When a neutral Sn self-interstitial in O2SnZn (P-1) (32-atom cell, from the pure elements) is calculated with BEEF-vdW (remark: doubtful: it includes the strain energy of another functional's geometry), the energy of formation is 2.2 eV.
When a neutral Sb-on-As antisite in Al4AsSb3 (P3m1) (72-atom cell, from the pure elements) is calculated with HSE (remark: doubtful: it includes the strain energy of another functional's geometry), the energy of formation is 0.4 eV.
We ran r²SCAN on a neutral vacant Mg site in GaMgPt2 (I4/mmm) (32-atom cell, from the pure elements) and found that its energy of formation is 1.6 eV.
When a neutral interstitial O atom in Cd3PbS4 (Pm) (32-atom cell, from the pure elements) is calculated with WC (remark: doubtful: it includes the strain energy of another functional's geometry), the energy of formation is 0.1 eV.
When a neutral vacant Ga site in GaSiSr (I41md) (30-atom cell, from the pure elements) is calculated with r²SCAN+D3(BJ)-ATM (remark: doubtful: it includes the strain energy of another functional's geometry), the energy of formation is 1.1 eV.
When a neutral vacant Ga site (site 5 of 5) in As8Ga5In3 (Pm) (32-atom cell, from the pure elements) is calculated with GGA-PBEsol (remark: doubtful), the energy of formation is 2.9 eV.
When a neutral Pb-on-Ni antisite defect in Na2NiO4Pb (P2/m) (32-atom cell, from the pure elements) is calculated with r²SCAN+rVV10 (remark: doubtful: it includes the strain energy of another functional's geometry), the energy of formation is 1.6 eV.
When a neutral Se self-interstitial in Bi2Sb2Se3Te3 (C2/m) (30-atom cell, from the pure elements) is calculated with optB88-vdW (remark: doubtful: it includes the strain energy of another functional's geometry), the energy of formation is 1.5 eV.
When a neutral Pd vacancy (site 4 of 5) in Sc3Pd12Sn (P4/mmm) (32-atom cell, from the pure elements) is calculated with GGA-PBEsol, the energy of formation is 1.8 eV.
We ran r²SCAN+rVV10 on a neutral Sb-on-Al antisite defect in Al2BiO8Sb (Cmmm) (24-atom cell, from the pure elements) (remark: doubtful: it includes the strain energy of another functional's geometry) and found that its energy of formation is 5.3 eV.
When a neutral Eu-on-Bi antisite defect in Bi2BrEuO4 (P4/mmm) (32-atom cell, from the pure elements) is calculated with GGA-PBEsol, the energy of formation is -3.9 eV.
When a neutral interstitial C atom in AgHfZr4 (P4/mmm) (24-atom cell, from the pure elements) is calculated with r²SCAN, the energy of formation is -2.0 eV.